DFT results

HSE12s predicts that δ-Al₃Pd₂ in P3̄m1, #164 has a volume of 15.8 Å³ per atom.
r2SCAN meta-GGA gives Pt₄VMnTi₂ in Cmmm, #65 a lowest optical phonon at the zone centre (negative if imaginary) of 83.61 cm⁻¹.